r²SCAN shifted to the HSE06 gap gives SrGeF (R-3m) a refractive index at 589 nm (across c) of 3.75 and a refractive index at 589 nm (along c) of 2.92.

r2SCAN gives MnRhTiS4 (Cm) a plasma frequency of 1.57 eV, a rms Fermi velocity of 2.55 ×10⁵ m/s, a resistivity times mean free path of 55.3 ×10⁻¹⁶ Ω m², a lowest plasma frequency of 0.87 eV, a highest plasma frequency of 2.05 eV and a resistivity times mean free path along best axis of 32.0 ×10⁻¹⁶ Ω m².